First-principles data

ωB97M-V//ωB97X-D3(BJ) gives the gas-phase electron-impact dissociative ionization SiI + e⁻ → I⁺ + Si + 2e⁻ (remark: not checked against measurements) a 0 K thermochemical threshold energy of 13.31 eV.
B2GP-PLYP-D3(BJ)//ωB97X-D3(BJ) predicts that the gas-phase dissociative electron attachment e⁻ + V(O)Me2 → VMe2 + O⁻ (remark: not checked against measurements) has a 0 K thermochemical threshold energy of 5.46 eV.
B2GP-PLYP-D3(BJ)//ωB97X-D3(BJ) gives the gas-phase dissociative electron attachment e⁻ + MoCpH(CO)2 → MoCpH(CO)⁻ + CO (remark: not checked against measurements; a ground state's spin is unsure) a 0 K thermochemical threshold energy of 0.80 eV.
r2SCAN-D4//ωB97X-D3(BJ) gives the gas-phase dissociative electron attachment e⁻ + ReO(OH) → ReO + OH⁻ (remark: not checked against measurements; a ground state's spin is unsure; lacks the spin-orbit correction) a 0 K thermochemical threshold energy of 3.57 eV.
B2GP-PLYP-D3(BJ)//ωB97X-D3(BJ) predicts that the gas-phase dissociative ionization e⁻ + SiH3Ph → SiH2Ph + H⁺ + 2 e⁻ (remark: not checked against measurements) has a 0 K thermochemical threshold energy of 17.35 eV.
CCSD(T)//ωB97X-D3(BJ) predicts that dissociative electron attachment to gas-phase ZnH2 yielding ZnH⁻ + H (remark: not checked against measurements) has a 0 K thermochemical threshold energy of 2.53 eV.
B2GP-PLYP-D3(BJ)//ωB97X-D3(BJ) gives the gas-phase dissociative electron attachment e⁻ + SnOBr → SnO + Br⁻ (remark: not checked against measurements) a 0 K thermochemical threshold energy of -2.10 eV.
ωB97M-V//ωB97X-D3(BJ) predicts that electron-impact dissociative attachment of SiF3(OSiH3) gas forming SiF2(OSiH3) and F⁻ (remark: not checked against measurements) has a 0 K thermochemical threshold energy of 3.73 eV.
CCSD(T)//ωB97X-D3(BJ) gives dissociative electron attachment to gas-phase Si(SiCl3)Cl yielding Si(SiCl3)⁻ + Cl (remark: not checked against measurements) a 0 K thermochemical threshold energy of 1.70 eV.
r2SCAN-D4//ωB97X-D3(BJ) predicts that the gas-phase electron-impact dissociative ionization SiCl2(NiPr2) + e⁻ → Cl⁺ + SiCl(NiPr2) + 2e⁻ (remark: not checked against measurements) has a 0 K thermochemical threshold energy of 16.02 eV.
r2SCAN-D4//ωB97X-D3(BJ) predicts that e + ReO2F3 → F + ReO2F2+ + 2e (dissociative ionization, gas phase) (remark: not checked against measurements) has a 0 K thermochemical threshold energy of 13.53 eV.
ωB97M-V//ωB97X-D3(BJ) predicts that the gas-phase ion-pair formation e⁻ + Zr(NEt2) → Zr⁻ + NEt2⁺ (rearranged) + e⁻ (remark: not checked against measurements; a ground state's spin is unsure; an atom's spin-orbit lowering may be too small) has a 0 K thermochemical threshold energy of 8.17 eV.
CCSD(T)//ωB97X-D3(BJ) gives the gas-phase dissociative electron attachment e⁻ + YH(vinyl)2 → YH(vinyl)⁻ + C2H3 (remark: not checked against measurements) a 0 K thermochemical threshold energy of 2.62 eV.
CCSD(T)//ωB97X-D3(BJ) predicts that the gas-phase dissociative electron attachment e⁻ + CF3CH=CHCF3 → CF3CHCHCF2 + F⁻ (parent molecule: (E)-1,1,1,4,4,4-hexafluoro-2-butene) (remark: not checked against measurements) has a 0 K thermochemical threshold energy of 1.53 eV.
r2SCAN-D4//ωB97X-D3(BJ) gives the gas-phase dissociative electron attachment e⁻ + B(AsH3) → B⁻ + AsH3 (remark: not checked against measurements) a 0 K thermochemical threshold energy of -0.09 eV.
r2SCAN-D4//ωB97X-D3(BJ) gives electron-impact dissociative attachment of InF2(OH) gas forming InF(OH) and F⁻ (remark: not checked against measurements) a 0 K thermochemical threshold energy of 1.08 eV.
B2GP-PLYP-D3(BJ)//ωB97X-D3(BJ) predicts that the gas-phase dissociative ionization e⁻ + HfMeF2 → HfF2⁺ + CH3 + 2 e⁻ (remark: not checked against measurements) has a 0 K thermochemical threshold energy of 10.66 eV.
B2GP-PLYP-D3(BJ)//ωB97X-D3(BJ) predicts that the gas-phase dissociative ionization e⁻ + ScCl3(OMe2) → ScCl3 + Me2O⁺ + 2 e⁻ (remark: not checked against measurements) has a 0 K thermochemical threshold energy of 11.42 eV.
B2GP-PLYP-D3(BJ)//ωB97X-D3(BJ) gives the gas-phase dissociative electron attachment e⁻ + MoMe2 → MoMe⁻ + CH3 (remark: not checked against measurements; spin-contaminated) a 0 K thermochemical threshold energy of 1.87 eV.
ωB97M-V//ωB97X-D3(BJ) predicts that the gas-phase dissociative ionization e⁻ + ZnMe(CH2tBu) → ZnMe⁺ + CH2tBu + 2 e⁻ (remark: not checked against measurements) has a 0 K thermochemical threshold energy of 10.29 eV.
B2GP-PLYP-D3(BJ)//ωB97X-D3(BJ) gives the gas-phase dissociative electron attachment e⁻ + BMe2Et → BMe2 + C2H5⁻ (remark: not checked against measurements) a 0 K thermochemical threshold energy of 4.50 eV.
ωB97M-V//ωB97X-D3(BJ) gives e + GaCl3(PH3) → Cl + GaCl2(PH3)+ + 2e (dissociative ionization, gas phase) (remark: not checked against measurements) a 0 K thermochemical threshold energy of 11.06 eV.
B2GP-PLYP-D3(BJ)//ωB97X-D3(BJ) gives the gas-phase dissociative ionization e⁻ + Hf(NEt2)4 → Hf(NEt2)3 + NEt2⁺ (rearranged) + 2 e⁻ (remark: not checked against measurements) a 0 K thermochemical threshold energy of 9.27 eV.
ωB97M-V//ωB97X-D3(BJ) predicts that the gas-phase dissociative ionization e⁻ + SiMe3(NHSiMe3) → SiMe2(NHSiMe3) + CH3⁺ + 2 e⁻ (remark: not checked against measurements) has a 0 K thermochemical threshold energy of 13.75 eV.
ωB97M-V//ωB97X-D3(BJ) predicts that the gas-phase electron-impact dissociative ionization RhH + e⁻ → H⁺ + Rh + 2e⁻ (remark: not checked against measurements; a ground state's spin is unsure; an atom's spin-orbit lowering may be too small) has a 0 K thermochemical threshold energy of 16.44 eV.
PBE0-D3(BJ)//ωB97X-D3(BJ) predicts that the dipolar dissociation (DD) channel e⁻ + RuH(PF3)4 → [PF3]⁻ + [RuH(PF3)3]⁺ + e⁻ (gas phase) (remark: not checked against measurements) has a 0 K thermochemical threshold energy of 9.34 eV.
CCSD(T)//ωB97X-D3(BJ) gives the gas-phase dissociative electron attachment e⁻ + GaHEt2 → GaHEt⁻ + C2H5 (remark: not checked against measurements) a 0 K thermochemical threshold energy of 1.93 eV.
B2GP-PLYP-D3(BJ)//ωB97X-D3(BJ) gives the gas-phase dissociative ionization e⁻ + TeMe(SMe) → TeMe⁺ + SMe + 2 e⁻ (remark: not checked against measurements) a 0 K thermochemical threshold energy of 10.41 eV.
PBE0-D3(BJ)//ωB97X-D3(BJ) predicts that the gas-phase dissociative ionization e⁻ + Cd(OH)2 → Cd(OH) + OH⁺ + 2 e⁻ (remark: not checked against measurements) has a 0 K thermochemical threshold energy of 16.30 eV.
CCSD(T)//ωB97X-D3(BJ) predicts that the gas-phase ion-pair formation e⁻ + CF3CH2CHF2 → CHF2CH2CF2⁺ + F⁻ + e⁻ (parent molecule: 1,1,1,3,3-pentafluoropropane) (remark: not checked against measurements) has a 0 K thermochemical threshold energy of 10.08 eV.
ωB97M-V//ωB97X-D3(BJ) gives the polar dissociation of an isolated WCl3Br molecule to WCl3⁺ and Br⁻ by electron impact (remark: not checked against measurements; a ground state's spin is unsure) a 0 K thermochemical threshold energy of 8.18 eV.
ωB97M-V//ωB97X-D3(BJ) predicts that the gas-phase dissociative electron attachment e⁻ + IrF4 → IrF3 + F⁻ (remark: not checked against measurements) has a 0 K thermochemical threshold energy of 0.43 eV.